First-principles data

With MACE-MPA-0 (machine-learned potential), we obtain for tetragonal Ag3Pt4Sn (space group I4/mmm, no. 139) a volume of 16.9 Å³ per atom.
Calculations on rhombohedral CS2 (space group R-3c, no. 167) with r2SCAN+D3(BJ) yield an electron effective mass of 2.04 electron masses.
Calculations on alpha-quartz SiO2 (space group P3221) with r²SCAN yield a density of 2.627 g/cm³, a mean distance to the nearest neighbour of 1.612 Å, a lattice constant a of 4.925 Å, a lattice constant c of 5.423 Å and a shortest distance from Si to another atom of 1.612 Å. Experiment gives SiO2 (P3221) a density of 2.65 g/cm³ (β-quartz (low-temperature form, trigonal), 293 K) and a = 4.913, c = 5.405 Å (α-quartz).
Calculations on monoclinic Al2NbPtTa4 (space group Pm, no. 6) (on the lattice of NbMo4PtAl2) with HSE yield a computed band gap of 0.00 eV.